{"compound": "the reaction C2H6* → 2 CH3* on Si-terminated PtSi(011) (axes b < a < c)", "method": "harmonic transition-state theory on RPBE//rev-vdW-DF2", "remark": "the reactant is unbound in this method, so this means little", "log₁₀ of the forward rate constant kf (s⁻¹) at 200 °C": -6.7, "log₁₀ of the forward rate constant kf (s⁻¹) at 300 °C": -3.4, "log₁₀ of the forward rate constant kf (s⁻¹) at 400 °C": -1.0}
{"compound": "reaction MoHCp(CO)3* + O* → MoH(CO)3* + cyclo[CH(O)CHCHCHCH]* on Mo(110)", "method": "harmonic transition-state theory on RPBE//rev-vdW-DF2", "remark": "only an estimate, as no saddle converged", "log10 of the site-normalized forward rate constant in s⁻¹ at unit coverages, 200 °C": -24.5, "log10 of the site-normalized forward rate constant in s⁻¹ at unit coverages, 300 °C": -17.9, "log10 of the site-normalized forward rate constant in s⁻¹ at unit coverages, 400 °C": -13.3, "log10(k_rev/s⁻¹) at 300 °C, per site at unit coverages": -3.5}
{"compound": "SiC* dissociation to C* and Si* on RuAl(100) terminated by Al", "method": "harmonic transition-state theory on r2SCAN+rVV10//rev-vdW-DF2", "remark": "the same calculation in rev-vdW-DF2 missed its lab check on barriers", "log₁₀ of the forward rate constant kf (s⁻¹) at 200 °C": 1.2, "log₁₀ of the forward rate constant kf (s⁻¹) at 300 °C": 3.3, "log₁₀ of the forward rate constant kf (s⁻¹) at 400 °C": 4.7, "log10(k_rev/s⁻¹) at 300 °C, per site at unit coverages": 7.7}
{"compound": "reaction Ti(CH3CH(CH2)CH3)I3* → Ti(CH3C(CH2)CH3)I3* + H* on Al-terminated γ-TiAl(110)", "method": "harmonic transition-state theory on RPBE//rev-vdW-DF2", "remark": "further bonds break past the saddle", "log₁₀ of the forward rate constant kf (s⁻¹) at 200 °C": 0.7, "log₁₀ of the forward rate constant kf (s⁻¹) at 300 °C": 2.9, "log₁₀ of the forward rate constant kf (s⁻¹) at 400 °C": 4.5, "log10(k_rev/s⁻¹) at 300 °C, per site at unit coverages": 5.8}
{"compound": "*CH4 → *CH3 + *H on the Ni/Si-terminated NiSi(111) facet", "method": "harmonic transition-state theory on optB88-vdW//rev-vdW-DF2", "remark": "the same calculation in rev-vdW-DF2 missed its lab check on barriers", "log₁₀ of the forward rate constant kf (s⁻¹) at 200 °C": -2.4, "log₁₀ of the forward rate constant kf (s⁻¹) at 300 °C": -0.2, "log₁₀ of the forward rate constant kf (s⁻¹) at 400 °C": 1.3, "log10(k_rev/s⁻¹) at 300 °C, per site at unit coverages": -6.1, "log10 of the reaction probability per gas-surface collision at 300 °C": -11.1}
{"compound": "Ni(111): H2O2* → 2 OH*", "method": "harmonic transition-state theory on r2SCAN+rVV10//rev-vdW-DF2", "remark": "the same calculation in rev-vdW-DF2 missed its lab check on barriers; the saddle is mainly another motion than the bond's breaking", "log₁₀ of the forward rate constant kf (s⁻¹) at 200 °C": 12.4, "log₁₀ of the forward rate constant kf (s⁻¹) at 300 °C": 12.5, "log₁₀ of the forward rate constant kf (s⁻¹) at 400 °C": 12.6, "log10(k_rev/s⁻¹) at 300 °C, per site at unit coverages": -24.1, "log10 of the reaction probability per gas-surface collision at 300 °C": 0.0}
{"compound": "the reaction P2* → 2 P* on Si-terminated tetragonal WSi2(112)", "method": "harmonic transition-state theory on r2SCAN+rVV10//rev-vdW-DF2", "remark": "the same calculation in rev-vdW-DF2 missed its lab check on barriers; the surface itself rearranges", "log₁₀ of the forward rate constant kf (s⁻¹) at 200 °C": 8.2, "log₁₀ of the forward rate constant kf (s⁻¹) at 300 °C": 9.0, "log₁₀ of the forward rate constant kf (s⁻¹) at 400 °C": 9.6, "log10(k_rev/s⁻¹) at 300 °C, per site at unit coverages": 6.3}
{"compound": "the reaction Ir(C2H4)2(Cp)* → Ir(C2H4)(Cp)* + C2H4* on Ir(211)", "method": "harmonic transition-state theory on rev-vdW-DF2", "remark": "this method missed its lab check on barriers; it probably has a faster way to split", "log₁₀ of the forward rate constant kf (s⁻¹) at 200 °C": 8.9, "log₁₀ of the forward rate constant kf (s⁻¹) at 300 °C": 9.8, "log₁₀ of the forward rate constant kf (s⁻¹) at 400 °C": 10.5, "log10(k_rev/s⁻¹) at 300 °C, per site at unit coverages": -6.7, "log10 of the reaction probability per gas-surface collision at 300 °C": 0.0}
{"compound": "decomposition of adsorbed BN(C(CH3)(NCH3))(CH3) to adsorbed Me-amd and an adsorbed boron atom on Ru(0001)", "system": "Me-amd: N,N'-dimethylacetamidinate", "method": "harmonic transition-state theory on r2SCAN+rVV10//rev-vdW-DF2", "remark": "the same calculation in rev-vdW-DF2 missed its lab check on barriers", "log₁₀ of the forward rate constant kf (s⁻¹) at 200 °C": 1.3, "log₁₀ of the forward rate constant kf (s⁻¹) at 300 °C": 3.3, "log₁₀ of the forward rate constant kf (s⁻¹) at 400 °C": 4.7, "log10(k_rev/s⁻¹) at 300 °C, per site at unit coverages": 7.3}
{"compound": "the reaction AlH(CH3)2Cl* → AlH(CH3)2* + Cl* on Al/Ni-terminated NiAl(110)", "method": "harmonic transition-state theory on RPBE//rev-vdW-DF2", "log₁₀ of the forward rate constant kf (s⁻¹) at 200 °C": 7.3, "log₁₀ of the forward rate constant kf (s⁻¹) at 300 °C": 8.3, "log₁₀ of the forward rate constant kf (s⁻¹) at 400 °C": 9.0, "log10(k_rev/s⁻¹) at 300 °C, per site at unit coverages": 7.0}
{"compound": "reaction Rh(MeCp)(chd)* → Rh(MeCp)* + chd* on Rh(111)", "system": "chd: 1,3-cyclohexadiene", "method": "harmonic transition-state theory on RPBE//rev-vdW-DF2", "remark": "the saddle is mainly another motion than the bond's breaking; the reactant is unbound in this method, so this means little", "log₁₀ of the forward rate constant kf (s⁻¹) at 200 °C": 1.6, "log₁₀ of the forward rate constant kf (s⁻¹) at 300 °C": 3.5, "log₁₀ of the forward rate constant kf (s⁻¹) at 400 °C": 4.9}
{"compound": "reaction cyclo[CH(SiH3)CHCHCHCH]* → cyclo[CH(SiH2)CHCHCHCH]* + H* on Si/Ti-terminated C54-TiSi2(131) (axes a < b < c)", "method": "harmonic transition-state theory on rev-vdW-DF2", "remark": "this method missed its lab check on barriers", "log₁₀ of the forward rate constant kf (s⁻¹) at 200 °C": 13.0, "log₁₀ of the forward rate constant kf (s⁻¹) at 300 °C": 13.0, "log₁₀ of the forward rate constant kf (s⁻¹) at 400 °C": 13.1, "log10 of the reaction probability per gas-surface collision at 300 °C": 0.0}
{"compound": "elementary step RuH2(PF3)* → RuH2* + PF3* on the Ru/Si-terminated (110) surface of RuSi in the CsCl structure type", "method": "harmonic transition-state theory on rev-vdW-DF2", "remark": "this method missed its lab check on barriers; no saddle was found on the path", "log₁₀ of the forward rate constant kf (s⁻¹) at 200 °C": 6.7, "log₁₀ of the forward rate constant kf (s⁻¹) at 300 °C": 8.0, "log₁₀ of the forward rate constant kf (s⁻¹) at 400 °C": 8.8, "log10(k_rev/s⁻¹) at 300 °C, per site at unit coverages": 9.1}
{"compound": "dissociation of adsorbed SiHCH3 into adsorbed CH3 and SiH on the Si-terminated (112) surface of tetragonal MoSi2", "method": "harmonic transition-state theory on rev-vdW-DF2", "remark": "this method missed its lab check on barriers", "log₁₀ of the forward rate constant kf (s⁻¹) at 200 °C": 1.8, "log₁₀ of the forward rate constant kf (s⁻¹) at 300 °C": 3.7, "log₁₀ of the forward rate constant kf (s⁻¹) at 400 °C": 5.0}
{"compound": "dissociation of surface-bound cyclo[CH(SiI)CHCHCHCH] into cyclo[CH(Si)CHCHCHCH]* and I* on TaSi2(10-12) terminated by Si", "method": "harmonic transition-state theory on r2SCAN+rVV10//rev-vdW-DF2", "remark": "the same calculation in rev-vdW-DF2 missed its lab check on barriers; the barrier may be too low, as DFT didn't follow the whole path", "log₁₀ of the forward rate constant kf (s⁻¹) at 200 °C": 11.6, "log₁₀ of the forward rate constant kf (s⁻¹) at 300 °C": 11.7, "log₁₀ of the forward rate constant kf (s⁻¹) at 400 °C": 11.8}
{"compound": "surface reaction Mo(NH2)Cl(ads) → Mo(NH2)(ads) + Cl(ads) on the Mo/N-terminated (001) plane of β-Mo2N", "method": "harmonic transition-state theory on optB88-vdW//rev-vdW-DF2", "remark": "the same calculation in rev-vdW-DF2 missed its lab check on barriers; the program warned about an electronic state", "log₁₀ of the forward rate constant kf (s⁻¹) at 200 °C": 4.8, "log₁₀ of the forward rate constant kf (s⁻¹) at 300 °C": 6.2, "log₁₀ of the forward rate constant kf (s⁻¹) at 400 °C": 7.2}
{"compound": "*CH3CCHC(CH3)O → *CH3CCHCCH3 + *O on the Al/Ir-terminated IrAl(110) facet", "method": "harmonic transition-state theory on RPBE//rev-vdW-DF2", "log₁₀ of the forward rate constant kf (s⁻¹) at 200 °C": 6.3, "log₁₀ of the forward rate constant kf (s⁻¹) at 300 °C": 7.4, "log₁₀ of the forward rate constant kf (s⁻¹) at 400 °C": 8.2, "log10(k_rev/s⁻¹) at 300 °C, per site at unit coverages": 2.3}
{"compound": "*CH3CH2CH2CH2 → *CH3CH2CH2CH + *H on the Al/Rh-terminated RhAl(110) facet", "method": "harmonic transition-state theory on r2SCAN+rVV10//rev-vdW-DF2", "remark": "the same calculation in rev-vdW-DF2 missed its lab check on barriers", "log₁₀ of the forward rate constant kf (s⁻¹) at 200 °C": 6.9, "log₁₀ of the forward rate constant kf (s⁻¹) at 300 °C": 8.0, "log₁₀ of the forward rate constant kf (s⁻¹) at 400 °C": 8.7, "log10(k_rev/s⁻¹) at 300 °C, per site at unit coverages": 8.6}
{"compound": "dissociation of adsorbed SiFCH3 into adsorbed SiCH3 and F on W(110)", "method": "harmonic transition-state theory on optB88-vdW//rev-vdW-DF2", "remark": "the same calculation in rev-vdW-DF2 missed its lab check on barriers", "log₁₀ of the forward rate constant kf (s⁻¹) at 200 °C": 11.9, "log₁₀ of the forward rate constant kf (s⁻¹) at 300 °C": 12.0, "log₁₀ of the forward rate constant kf (s⁻¹) at 400 °C": 12.1, "log10(k_rev/s⁻¹) at 300 °C, per site at unit coverages": 7.3}
{"compound": "the reaction SiClN(CH3)2* → SiN(CH3)2* + Cl* on Si-terminated Mo5Si3(110)", "method": "harmonic transition-state theory on rev-vdW-DF2", "remark": "this method missed its lab check on barriers", "log₁₀ of the forward rate constant kf (s⁻¹) at 200 °C": 7.3, "log₁₀ of the forward rate constant kf (s⁻¹) at 300 °C": 8.3, "log₁₀ of the forward rate constant kf (s⁻¹) at 400 °C": 8.9, "log10(k_rev/s⁻¹) at 300 °C, per site at unit coverages": 3.9}
{"compound": "the reaction CHNH* → CH* + NH* on Al/Co-terminated CoAl(110)", "method": "harmonic transition-state theory on r2SCAN+rVV10//rev-vdW-DF2", "remark": "the same calculation in rev-vdW-DF2 missed its lab check on barriers; the slab's lower magnetic state isn't used", "log₁₀ of the forward rate constant kf (s⁻¹) at 200 °C": 3.9, "log₁₀ of the forward rate constant kf (s⁻¹) at 300 °C": 5.5, "log₁₀ of the forward rate constant kf (s⁻¹) at 400 °C": 6.7, "log10(k_rev/s⁻¹) at 300 °C, per site at unit coverages": 2.1}
{"compound": "dissociation of adsorbed C2H5 into C2H4* and H* on Si-terminated NiSi2(111)", "method": "harmonic transition-state theory on optB88-vdW//rev-vdW-DF2", "remark": "the same calculation in rev-vdW-DF2 missed its lab check on barriers", "log₁₀ of the forward rate constant kf (s⁻¹) at 200 °C": -4.0, "log₁₀ of the forward rate constant kf (s⁻¹) at 300 °C": -1.0, "log₁₀ of the forward rate constant kf (s⁻¹) at 400 °C": 1.1, "log10(k_rev/s⁻¹) at 300 °C, per site at unit coverages": 3.6}
{"compound": "*AlClI2 → *AlClI + *I on the Al/Sc-terminated Al3Sc(111) facet", "method": "harmonic transition-state theory on optB88-vdW//rev-vdW-DF2", "remark": "the same calculation in rev-vdW-DF2 missed its lab check on barriers", "log₁₀ of the forward rate constant kf (s⁻¹) at 200 °C": 11.7, "log₁₀ of the forward rate constant kf (s⁻¹) at 300 °C": 11.9, "log₁₀ of the forward rate constant kf (s⁻¹) at 400 °C": 12.0, "log10(k_rev/s⁻¹) at 300 °C, per site at unit coverages": 10.7, "log10 of the reaction probability per gas-surface collision at 300 °C": 0.0}
{"compound": "NbBr5* + H* → NbBr4* + HBr* on Si-terminated NbSi2(10-12)", "method": "harmonic transition-state theory on RPBE//rev-vdW-DF2", "remark": "a lower path, on which other bonds change too, may exist; probably too high; only an estimate, as no saddle converged; further bonds break past the saddle", "log10 of the site-normalized forward rate constant in s⁻¹ at unit coverages, 200 °C": 0.9, "log10 of the site-normalized forward rate constant in s⁻¹ at unit coverages, 300 °C": 3.3, "log10 of the site-normalized forward rate constant in s⁻¹ at unit coverages, 400 °C": 5.0, "log10(k_rev/s⁻¹) at 300 °C, per site at unit coverages": 5.8}
{"compound": "the reaction Ti(NH)Cl2* → Ti(NH)Cl* + Cl* on N/Ti-terminated TiN(100)", "method": "harmonic transition-state theory on rev-vdW-DF2", "remark": "this method missed its lab check on barriers", "log₁₀ of the forward rate constant kf (s⁻¹) at 200 °C": -0.3, "log₁₀ of the forward rate constant kf (s⁻¹) at 300 °C": 2.0, "log₁₀ of the forward rate constant kf (s⁻¹) at 400 °C": 3.6, "log10(k_rev/s⁻¹) at 300 °C, per site at unit coverages": 9.8}
{"compound": "the reaction Co(CO)* → Co* + CO* on Si-terminated CoSi2(111) precovered with 16.1 Si per nm²", "system": "1.12 nm² cell", "method": "harmonic transition-state theory on optB88-vdW//rev-vdW-DF2", "remark": "the same calculation in rev-vdW-DF2 missed its lab check on clean surfaces' barriers; the saddle has no imaginary mode on a rigid slab", "log₁₀ of the forward rate constant kf (s⁻¹) at 200 °C": -6.4, "log₁₀ of the forward rate constant kf (s⁻¹) at 300 °C": -3.1, "log₁₀ of the forward rate constant kf (s⁻¹) at 400 °C": -0.7, "log10(k_rev/s⁻¹) at 300 °C, per site at unit coverages": 12.5}
{"compound": "TaN(10-11) surface reaction Ta(NH2)Cl2* → Ta(NH2)Cl* + Cl* (ε phase, N-terminated slab)", "method": "harmonic transition-state theory on r2SCAN+rVV10//rev-vdW-DF2", "remark": "the same calculation in rev-vdW-DF2 missed its lab check on barriers", "log₁₀ of the forward rate constant kf (s⁻¹) at 200 °C": 11.4, "log₁₀ of the forward rate constant kf (s⁻¹) at 300 °C": 11.6, "log₁₀ of the forward rate constant kf (s⁻¹) at 400 °C": 11.8, "log10(k_rev/s⁻¹) at 300 °C, per site at unit coverages": 6.3}
{"compound": "*CHNH2 → *NH2 + *CH on the Si-terminated (110) facet of Mo3Si", "method": "harmonic transition-state theory on r2SCAN+rVV10//rev-vdW-DF2", "remark": "the same calculation in rev-vdW-DF2 missed its lab check on barriers", "log₁₀ of the forward rate constant kf (s⁻¹) at 200 °C": 3.5, "log₁₀ of the forward rate constant kf (s⁻¹) at 300 °C": 5.3, "log₁₀ of the forward rate constant kf (s⁻¹) at 400 °C": 6.6, "log10(k_rev/s⁻¹) at 300 °C, per site at unit coverages": 0.4}